DFT results

compound	symmetry	case	functional	remark	result
InGaZnO4	P2/m	Au migration by the interstitial mechanism, with its cations ordered, path: the lowest for long-range travel along one line, charge +1	r²SCAN	depends on the cell's size; a rival form or path lies close; not checked against measurements	migration energy E_m at ΔV/V_0 = -1.5% (hydrostatic) 0.942 eV; migration energy E_m at ΔV/V_0 = +1.5% (hydrostatic) 1.069 eV; activation energy for migration under -2% biaxial strain in the (001) plane 0.737 eV; activation energy for migration under +2% biaxial strain in the (001) plane 1.292 eV; E_m under [100] uniaxial stress at -1% strain 0.897 eV; E_m under [100] uniaxial stress at +1% strain 1.103 eV
NH2/NH-terminated amorphous Si3N4 (4.3 NH2/nm², 4.3 NH/nm²)	-	band of the antisymmetric N-H stretch of weakly hydrogen-bonded NH2 bonded to Si (mixed with the symmetric N-H stretch of hydrogen-bonded NH2 bonded to Si; one mode per cell), 1.2 nm² per periodic cell	PBEsol	not checked against measurements; one small patch, and a learned potential made the glass	surface-normal component of the infrared intensity per cell 0.1 km/mol
wurtzite AlN with Be on 8.33% of the cation sites and Ge on 8.33% of the cation sites	-	stress-free, one quasi-random Al40Be4Ge4N48 cell	HSE06	-	clamped static relative permittivity perpendicular to the c axis 8.19; static dielectric tensor component ε_33 at fixed strain 9.72
HfZrO4 (HZO)	Pc	complex of H at an interstitial site and a native O interstitial, polar orthorhombic phase, Hf and Zr in alternate (001) planes, charge +1, at a 3-fold site of O, C1 symmetry, atom: the defect's H, with 1 O and 1 Hf as neighbours	r²SCAN	-	bond angle θ(O-H-Hf) 61 deg; H···A distance (A = nearest acceptor faced by O–H, here O) 2.12 Å; R(O···O) to the nearest acceptor faced by the O–H group 2.72 Å; O-H···O angle to the nearest acceptor that the O-H bond points toward 119 deg
hydrogenated amorphous SiC with 42 atomic percent hydrogen (simulated as Si40C44H60)	-	one N2 molecule, min.-energy site, 1 cell, d(center–nearest atom) = 2.08 Å in pristine glass, min. contact d(N···H) = 2.01 Å	r2SCAN on r2SCAN+rVV10 geometries	not checked against measurements; the glass is a bond-switching model	solution energy (relative to the free gas, negative if bound) 0.60 eV
Si2Cl6/NiSi(111) with mixed Ni/Si termination	-	-	rev-vdW-DF2	-	longest chlorine-silicon bond length in the adsorbate 2.06 Å; d(Si–Si) in the adsorbate 2.37 Å
the reaction N2H4* → NH2NH* + H* on Ir(111) precovered with 7.8 NH per nm²	-	1.03 nm² cell	harmonic transition-state theory on r2SCAN+rVV10//rev-vdW-DF2	the same calculation in rev-vdW-DF2 missed its lab check on clean surfaces' barriers; the layer rearranges into a higher form than its reference, and a lower one may exist	lg(k_fwd/s⁻¹) at 200 °C 4.5; lg(k_fwd/s⁻¹) at 300 °C 5.9; lg(k_fwd/s⁻¹) at 400 °C 7.0; log10(k_rev/s⁻¹) at 300 °C, per site at unit coverages 4.3
reaction HI* → H* + I* on Al-terminated θ-CuAl2(001) precovered with 10.9 F per nm²	-	slab cell with a surface area of 1.46 nm²	harmonic transition-state theory on rev-vdW-DF2	this method missed its lab check on clean surfaces' barriers; the surface itself rearranges; the layer has a lower arrangement that the search missed; counts from the reactant's rearranged layer; the top may be too high, as its layer is in a higher form than the reactant's; the search may have missed a lower arrangement of the layer; may include a further rebuilding of the surface; only an estimate, as no saddle converged	log10(k_rev/s⁻¹) at 300 °C, per site at unit coverages -4.3
Ta (tantalum metal)	Im-3m	Mg_Ta at the 1/2⟨111⟩ edge dislocation, b = 1/2⟨111⟩, line direction ⟨112⟩, slip plane (110), defect spacing of 8.0 Å along the line	PBEsol	-	Mg nearest-neighbour distance in bulk 2.9 Å; q_Löwdin(Mg), bulk 1.20 e
the Σ77 (8-23)[11-2] symmetric tilt grain boundary in CsCl-type NiAl	-	-	r²SCAN	not checked against measurements	GBE 1.3 J/m²; excess volume per area, ΔV/A 0.36 Å
c-silicon	-	vanadium at an interstitial site, overall spin moment 4 μB when the defect charge is +1, 5 μB when it is 0	DD-r2SCAN	the spin is unsure; this level is far from its measurements; such values missed their lab check	lattice relaxation energy in charge state +1, starting from the relaxed structure of charge state 0 0.03 eV; Huang–Rhys factor for lattice relaxation after the charge-state change 0 → +1, evaluated in charge state +1 0.88; effective harmonic phonon energy of the q = +1 potential energy curve in the +1/0 configuration coordinate diagram 31 meV; lattice relaxation energy in charge state 0, starting from the relaxed structure of charge state +1 0.03 eV; Huang–Rhys factor for lattice relaxation after the charge-state change +1 → 0, evaluated in charge state 0 0.86; effective harmonic phonon energy of the q = 0 potential energy curve in the +1/0 configuration coordinate diagram 31 meV
4H-silicon carbide	P63mc	substitutional Be impurity at the C site, 2a site, CN = 4 (Si), d_avg = 1.89 Å	r²SCAN	the spin is unsure	on-site magnetic moment of Be in the 0 charge state, integrated over the PAW sphere 0.41 Bohr magnetons; on-site magnetic moment of Be in the -1 charge state, integrated over the PAW sphere 0.22 Bohr magnetons
dissociation of Rh(O)H⁻ into RhO⁻ and H in the gas phase	-	-	ωB97M-V//ωB97X-D3(BJ)	not checked against measurements; a ground state's spin is unsure	0 K dissociation energy 3.01 eV
NiCl2(10-14)	-	reaction Ni(NH3)2* + 2 Cl* → Ni vacancy + NiCl2(NH3)2(g) at a top Ni atom (originally bonded to 5 Cl), 1.44 nm² cell	RPBE//r2SCAN+rVV10	not checked against measurements; another spin state is close in energy	E_des(etch product) 0.46 eV
BaTiO3 (perovskite)	-	(111) layer biaxially strained by 0%, R3m space group	LDA	not checked against measurements; functionals give different space groups	theoretical E_gap 2.12 eV
gas-phase dissociative electron attachment e⁻ + BMe(OEt) → B(OEt) + CH3⁻	-	-	B2GP-PLYP-D3(BJ)//ωB97X-D3(BJ)	not checked against measurements	0 K thermochemical threshold energy 2.43 eV
β-Ga2O3	C2/m	vacancy of O next to interstitial H, on the O site with 4 Ga neighbours at a mean 2.01 Å, net spin 0 μB at charge +3 and 1 μB at charge +2, in a metastable form at charge +2	DD-r2SCAN	one charge is never the lowest (negative U); the pair isn't bound at some charges	(3+/2+) CTL above the VBM 4.32 eV; (3+/2+) CTL below the CBM 1.23 eV
In_2 cluster adsorbed on a freestanding MoS2 monolayer with a top-side S vacancy concentration of 1/16	-	most stable configuration found, no reaction with the surface	PBEsol	the same calculation in r2SCAN+rVV10 missed its lab check; the flat form isn't level	per-atom atomization energy of the supported cluster, to free atoms and the bare surface 2.44 eV
amorphous HfO2 with 6.7 OH per nm²	-	reaction Hf(NEtMe)4 → HfC12H32N4(H)* (in which the surface's O-H bond parts, with what it took from the surface in brackets; Hf(NEtMe)4 = tetrakis(ethylmethylamido)hafnium) at a full inhibitor layer of (dimethylamino)trimethylsilane (bound by SiMe3(NMe2) + H* → SiC3H9* + C2H7N; 2.5 per nm²), less one molecule per cell,, 1.19 nm² cell	optB88-vdW//r2SCAN+rVV10	not checked against measurements; crowded by its periodic images; one patch of a glass that a learned potential made	E_a from the adsorbed state 0.79 eV
wurtzite GaN co-doped with Ca (8.33% of cation sites) and Si (8.33% of cation sites)	-	(0001) epitaxial film, +2% biaxial strain, alloy modeled by one Ga40Ca4Si4N48 SQS	r2SCAN+rVV10	not checked against measurements	electromechanical coupling factor kt² 4.0 %
gaseous Ir(acac)(CO)2	-	acac: acetylacetonato	PBE0-D3(BJ)	-	dipole moment μ 4.69 D; orbital energy of the HOMO -6.84 eV; theoretical E_LUMO − E_HOMO 5.11 eV; vibrational zero-point energy 345.7 kJ mol⁻¹; S°(298 K) 473 J/(mol K); strongest infrared absorption peak, harmonic wavenumber 2099 1/cm
dual cation-doped m-Hf0.5Zr0.5O2 (P21/c) with La on 3.12% and Y on 3.12% of cation sites and charge-compensating vacancies on 1.56% of O sites	-	stress-free, Hf15Zr15LaYO63 SQS supercell, one configuration	r2SCAN+rVV10	-	density 7.810 g/cm3; effective frequency of the polar phonons 337 1/cm
the gas-phase reaction Fe(dmp)3 → Fe(dmp)2 + dmp	-	dmp: 3-dimethylaminopropyl	a collision-limit estimate on PBE0-D3(BJ)	not checked against measurements; a ground state's spin is unsure	log10 of the upper limit to the high-pressure-limit rate constant (s⁻¹) at 200 °C 7.6; log10 of the upper limit to the high-pressure-limit rate constant (s⁻¹) at 300 °C 10.2; log10 of the upper limit to the high-pressure-limit rate constant (s⁻¹) at 400 °C 11.9
O-covered Al(110) at a coverage of 2.2 O atoms/nm², starting from the clean surface	-	removal of one surface atom as AlO(g), 0.90 nm² slab cell	RPBE//r2SCAN+rVV10	not checked against measurements; an upper bound	lowest removal energy found among the sites, with any ligands supplied by the surface 4.50 eV
reaction Ir(acac)(CO)2(g) + 2 AlCl3(g) + 2 H2(g) → IrAl(s) + Al(acac)Cl2(g) + 2 CO(g) + 4 HCl(g)	-	acac: acetylacetonate	RPBE//rev-vdW-DF2	this method missed its lab check, putting depositions too far uphill	electronic energy of reaction 1.24 eV; reaction free energy at 200 °C with each gas at 1 bar -0.12 eV; reaction free energy at 300 °C with each gas at 1 bar -0.39 eV; reaction free energy at 400 °C with each gas at 1 bar -0.66 eV
amorphous phase of ZrO2	-	reaction Zr-O + NH3 → Zr-NH2 + H-O of one molecule with one Zr-O bond, for one 2.02 Å Zr–O bond chosen for its low-energy transition state, attacked Zr coordinated by 6 O, leaving O by 3 Zr, Zr–O–Zr angles 130° and 132° to that bond	r2SCAN+rVV10	this method missed its lab check on reaction energies; a learned potential made the glass; other bonds change too; the search is unsure in glasses with a metal; the attacked bond doesn't fully break	reaction free energy (25 °C, 1 bar of each gas) 0.89 eV; reaction free energy (400 °C, 1 bar of each gas) 1.52 eV; reaction free energy (900 °C, 1 bar of each gas) 2.33 eV
GaN(0001) with three NH2 and one NH3 per four surface Ga atoms (one adsorbate on each)	-	band of the wag of NH2 bonded to Ga (mixed with the torsion of NH3 bonded to Ga; the 2nd highest in wavenumber of 3 such; 3 modes per cell), 1.0 nm² per periodic cell	PBEsol	not checked against measurements; the slab has an unscreened polarization field; rough, from few k-points	infrared intensity per cell, sum of the two in-plane polarizations 140 km/mol
the reaction CCC* → C2* + C* on Si-terminated C54-TiSi2(111)	-	-	harmonic transition-state theory on RPBE//rev-vdW-DF2	the surface itself rearranges	lg(k_fwd/s⁻¹) at 200 °C 0.2; lg(k_fwd/s⁻¹) at 300 °C 2.5; lg(k_fwd/s⁻¹) at 400 °C 4.1; log10(k_rev/s⁻¹) at 300 °C, per site at unit coverages 2.7
amorphous multicomponent oxide with In, Ga and Zn cations in a mole ratio of 3:2:1	-	O atom (bonded to 1 In, 1 Ga and 1 Zn; 3.79 Å from the defect) at an O vacancy (charge +2; the missing O was bonded to 2 In and 1 Zn; nearest metals In at 2.3 Å, In at 2.6 Å, Zn at 2.8 Å, Ga at 2.9 Å and Ga at 3.4 Å)	LAK on r2SCAN geometries	such values missed their lab check; a learned potential made the glass	C_Q(¹⁷O) -3.24 MHz
α-cristobalite SiO2(101) with 4.9 single silanols per nm²	-	etch step (*NH)3SiF + H(g) → (*NH)2SiF• + *NH2 (H• breaking the Si-N back bond, from the N side; NH in place of three of the site's O neighbours), 1.63 nm² cell	r2SCAN+rVV10	the saddle covers only part of the step	net Bader charge on the reacting Si atom at the saddle point 2.98 e; net Bader charge on the reacting N atom at the saddle point -1.77 e; net Bader charge on the reacting H atom at the saddle point 0.31 e
Ga-doped wurtzite Al0.67Sc0.33N with Ga on 16.7% of cation sites	-	(0001) epitaxial film, -1% biaxial strain, alloy modeled by one Al24Sc16Ga8N48 SQS	r2SCAN+rVV10	this method missed its lab check	ε∞ (E ⊥ c) 5.14; ε_zz^∞ (z ∥ c) 5.36
Be + Au system (two neutral atoms in free space)	-	lowest potential curve found, separated-atom asymptote set to zero	scalar-relativistic CCSD(T)	not checked against measurements	E_int at R = 1 Å 41.28 eV; E_int at R = 1.1 Å 25.30 eV; E_int at R = 1.2 Å 15.30 eV; E_int at R = 1.3 Å 8.905 eV; E_int at R = 1.4 Å 4.741 eV; E_int at R = 1.5 Å 2.022 eV